Computed values

r2SCAN predicts that rock-salt cadmium sulfide (space group Fm3̄m) has a largest principal effective mass of holes of 0.52 m0, a splitting between the top two valence bands at the VBM of 0.00 eV, a minimum vertical separation between the two lowest conduction bands near the CBM of 5.00 eV and a smallest energy separation to the next band among states near the valence band maximum of 0.00 eV. Experimentally, CdS (P63mc) has a hole mass of 0.8 m_e (300 K).